| formula | symmetry | system | functional | remark | result |
|---|---|---|---|---|---|
| Al2NP | No. 156 | - | PBEsol | - | bulk modulus K 117 GPa |
| In2AlPSb2 | Cm | -0.8% biaxial strain in the (001) plane | PBE | - | strain energy 0.982 meV/atom; ⟨σ∥⟩ (tension positive) -0.644 GPa |
| B2NP | R3m | - | PET-OMAD-S (machine-learned potential) | - | E_form -0.38 eV/atom |
| Na2TaNbO6 | R3 | - | LDA | - | cell volume per atom 12.4 A^3/atom |
| LuFe6Ge3Si3 | P-6m2 | - | SevenNet-l3i5 (machine-learned potential) | without LO-TO splitting | maximum zone-center phonon frequency (no LO-TO splitting) 397 1/cm |
| GaIn2As3 | No. 8 | chemically ordered, Cm | AM05 | doubtful: it includes the strain energy of another functional's geometry | E_form -0.23 eV/atom |
| Sc6FeTe2 | P-62m | - | MACE-MPA-0 (machine-learned potential) | - | cell volume per atom 22.1 A^3/atom |
| NbTaAg2O6 | No. 146 | +3% (0001) biaxial strain | PBEsol | - | calculated minimum direct band gap 2.022 eV |
| Al3InO6 | No. 146 | - | SevenNet-0+D3(BJ) (machine-learned potential) | - | min. optical phonon freq. at Γ (imag. as negative) 168.7 1/cm |
| Ag2CuIn | Pmm2 | - | PET-MAD-S 1.6 (machine-learned potential) | without LO-TO splitting | maximum zone-center phonon frequency (no LO-TO splitting) 177 1/cm |
| Sr2Hg2CTe | P-6 | on the lattice of Ca2Hg2CTe | PBE | - | average nearest-neighbor distance ⟨dNN⟩ 2.835 angstrom; mean Sr-site bond distance (CN = 10) 3.274 angstrom |
| Hg2STe | No. 156 | - | PBEsol | - | cell volume per atom 29.9 A^3/atom |
| Co2PtMn | No. 99 | - | revPBE | - | N(E) within ~0.2 eV of EF 1.136 states/eV per atom; DOS spin polarization near EF -15.59 %; maximum site-projected spin moment 3.186 μB |
| VCaSrO4 | No. 107 | sheared by +4.5% between the [110] and [001] axes | PBEsol | - | magnetic moment 0.12 Bohr magnetons per atom |
| Al7As3PSb3 | P1 | - | PET-OMat-S+D3(BJ) (machine-learned potential) | - | E_form -0.26 eV/atom |
| L10 CuNi | P4/mmm | - | PBE | - | min. optical phonon freq. at Γ (imag. as negative) 187.8 1/cm |